Within r2SCAN+U, Co2Pa2O7 [Fd-3m, no. 227] is found to have a highest magnetic moment on any atom of 2.64 μB, a saturation magnetic polarisation J_s of 0.00 T and a ferromagnetic stabilization energy relative to the lowest competing magnetic order of -5 meV per magnetic atom.
Within r2SCAN+U, Li4Fe3O8 [P4332, no. 212] is found to have a highest magnetic moment on any atom of 3.33 μB, a saturation magnetic polarisation J_s of 0.00 T and a ferromagnetic stabilization energy relative to the lowest competing magnetic order of -10 meV per magnetic atom.
Within r2SCAN+rVV10, AgTcCl6 [C2, no. 5] is found to have a highest magnetic moment on any atom of 1.69 μB, a saturation magnetic polarisation J_s of 0.13 T, an absolute value of the spin polarization at E_F of 97 % and a ferromagnetic stabilization energy relative to the lowest competing magnetic order of 38.2 meV per magnetic atom.
Within r2SCAN+U, Na3AgFe2O6 [C2/m, no. 12] is found to have a highest magnetic moment on any atom of 4.03 μB, a saturation magnetic polarisation J_s of 0.00 T and a ferromagnetic stabilization energy relative to the lowest competing magnetic order of -2 meV per magnetic atom.